Computed values

r2SCAN + dilute-defect thermodynamics with r2SCAN vibrations predicts that interstitial vanadium in VSi₂ (vanadium disilicide) in P6₂22 (in an open site, not as a dumbbell, lowest such form found) (remark: not checked against measurements) has a log₁₀ of the thermal-equilibrium defect concentration per lattice site at 400 °C at exact stoichiometry of -39.9, a log10 of the equilibrium defect concentration per lattice site at 400 °C with 0.2 at.% excess Si of -52.0 and a log10 of the equilibrium defect concentration per lattice site at 400 °C with 0.2 at.% excess V of -31.8.

r2SCAN with semicore states predicts that an O atom (bonded to 2 In and 1 Ga at 1.85 to 2.15 Å) (the lower in coupling of 2 such) in non-crystalline In-Ga oxide of metal composition In:Ga = 1:1 (defect-free, quenched sample 4) (remark: such values missed their lab check; a learned potential made the glass) has a C_Q(¹⁷O) of 3.84 MHz.

DD-PBE0 on HSE06 geometries gives a C-vacancy complex (v_Si–C_Si) in Si (elemental silicon) (charge +1, spin 1/2, about C3v symmetry, nucleus: Si with 4 Si at 2.35 to 2.36 Å, 4.06 Å from the atom with the most spin, mean of 3 alike) (remark: sensitive to the k-mesh) a local spin population from Voronoi analysis of 0.002 electrons.

PBEsol ΔSCF on r2SCAN+rVV10 geometries predicts that a Hf atom (bonded to 4 O, and to 3 O of the surface) of intact adsorbed Hf(OMe)4 on amorphous Al₂O₃ with 7.2 OH groups/nm² (coverage 0.90 per nm²) (remark: its lab check passed, but had no case like this; one small patch, and a learned potential made the glass; the surface is metastable, as it has a lower form; partly dissociated, with a bond stretched by over 18%; its calibration, in a metal, may not carry over; a bond of the surface opens; less sure for a transition metal in a compound) has a Hf 4f7/2 core-level binding energy (CLBE, from the surface's pre-adsorption vacuum level, aligned to one measured peak) of 21.27 eV.

r2SCAN+rVV10 predicts that a free-standing (111) slab of polar orthorhombic (Pca21) ZrO₂ with 8 cation layers (polar axis c, with 4 H2O taken up on each face per 46 Å² cell) (remark: not checked against measurements) has a mean QTAIM charge of the cations in cation plane 7 from the surface at the positive end of the polarization of 2.68 e and a mean QTAIM charge of the cations in cation plane 8 from the surface at the positive end of the polarization of 2.69 e.

r2SCAN gives an O atom (bonded to 2 In and 1 Ga; to 3 In and 1 Ga without the defect; 3.66 Å from the defect) at interstitial H (charge -1; as H on metal; nearest metals In at 1.9 Å, In at 2.1 Å, In at 2.9 Å, In at 3.0 Å and Zn at 3.4 Å) in amorphous multicomponent oxide with In, Ga and Zn cations in a mole ratio of 4:1:1 (remark: such values missed their lab check; a learned potential made the glass; usually not the lowest form at this charge; the sign means little, as η is near 1) a C_Q(¹⁷O) of 3.51 MHz and an asymmetry ηQ of the quadrupole coupling tensor of 0.94.

r2SCAN predicts that the self-trapped-hole peroxide state (q = +2) in a-In-Ga-Zn-O with In:Ga:Zn = 1:3:6 (on atoms within a few Å of an O site at the top of the valence band, originally bonded to Ga at 1.86 Å, Zn at 1.92 Å, In at 2.11 Å, Fermi level at the conduction band minimum, against the perfect film) (remark: a learned potential made the glass; not checked against measurements, and a related check on crystals missed; one site in one model; the holes would rather be in the valence band) has an E_form, charge state +2 of 3.68 eV.

HISS predicts that a missing O atom complexed with O-site N (v_O–N_O) in InGaZnO₄ (indium gallium zinc oxide) in P2/m (with its cations ordered, on the O site with 2 Ga + 2 Zn neighbours at a mean 2.03 Å and the O site with 3 In + 1 Zn neighbours at a mean 2.12 Å, net spin 0 μB at charge +3 and 1 μB at charge +2) (remark: one charge is never the lowest (negative U); a lower electronic state was found; the pair isn't bound at some charges; such values missed their lab check) has a relaxation energy in charge state +3, from the equilibrium geometry of charge state +2 of 2.51 eV.

scalar-relativistic r2SCAN predicts that a single gas-phase pair of neutral Sr and Hg atoms (lowest electronic state found, positive if the Hg end is positive) has an electric dipole moment at an internuclear distance of 0.8 Å of -5.68 D, an electric dipole moment at an internuclear distance of 0.9 Å of -5.47 D, an electric dipole moment at an internuclear distance of 1 Å of -5.73 D, an electric dipole moment at an internuclear distance of 1.1 Å of -6.18 D, an electric dipole moment at an internuclear distance of 1.2 Å of -6.71 D and an electric dipole moment at an internuclear distance of 1.3 Å of -7.21 D.

HSE06-D3(BJ)//r2SCAN+rVV10 predicts that the reaction O-H* + SiH3(NiPr2) → O-SiH3* + HNiPr2 (first ligand exchange) on germanium (100)-(2×1) surface passivated with one OH and one H per dimer, OH groups in a line on one side of the dimer row (1.28 nm² cell) (remark: r2SCAN+rVV10 missed its lab check on barriers; a higher saddle may lie on the way; includes a rearrangement after desorption) has an overall reaction barrier, maximum energy rise from any state to a subsequent state, including product desorption of 0.53 eV.

HSE06 gives As-site O (O_As) in InAs (indium monoarsenide) (remark: this method missed its lab check) a highest stable charge q of 1 e and a lowest stable charge state of 0.00 e.

ωB97M-V//r2SCAN+rVV10 gives the reaction OH* + MeSO3H → O3SMe* + H2O (surface group's replacement) on wurtzite ZnO(0001) with a bridging hydroxyl coverage of 5.6 OH/nm² (1.08 nm² cell) (remark: not checked against measurements; no saddle was found; the polar slab has an unscreened field; the product isn't quite the equation's) an overall reaction barrier, maximum energy rise from any state to a subsequent state, including product desorption of 1.13 eV.

CCSD(T)//PBE0-D3(BJ) predicts that the gas-phase reaction IrCp(CO)(N2) → IrCp(N2) + CO (remark: not checked against measurements) has a bond strength as the dissociation enthalpy at T = 298 K of 267.9 kJ mol⁻¹.

harmonic transition-state theory on RPBE//rev-vdW-DF2 gives the reaction Ti(CH3CH(CH3)O)* → Ti(CH3C(CH3)O)* + H* on Al-terminated γ-TiAl(110) (remark: the barrier may be too low, as DFT didn't follow the whole path) a log₁₀ of the forward rate constant kf (s⁻¹) at 200 °C of 4.4, a log₁₀ of the forward rate constant kf (s⁻¹) at 300 °C of 5.9 and a log₁₀ of the forward rate constant kf (s⁻¹) at 400 °C of 6.9.

DD-r2SCAN predicts that Si-site Os (Os_Si) in β-trisilicon tetranitride in P6₃/m (net spin 2 μB at charge -4 and 1 μB at charge -5, in a metastable form at charge -4) (remark: one charge is never the lowest (negative U); an unsure charge correction; from an extrapolated curve; such barriers missed their lab check, and real ones can be far lower) has a classical activation energy for electron capture at charge -4, from the CC diagram of 0.62 eV.

harmonic transition-state theory on r2SCAN+rVV10//rev-vdW-DF2 gives the reaction Ir(C2H4)(acac)* → Ir(acac)* + C2H4* on Ir(111) (acac: acetylacetonate) (remark: the same calculation in rev-vdW-DF2 missed its lab check on barriers; the barrier may be too low, as DFT didn't follow the whole path) a log₁₀ of the forward rate constant kf (s⁻¹) at 200 °C of 3.5, a log₁₀ of the forward rate constant kf (s⁻¹) at 300 °C of 5.1, a log₁₀ of the forward rate constant kf (s⁻¹) at 400 °C of 6.2 and a log10 kb (s⁻¹ per site, unit coverages) at 300 °C of 7.1.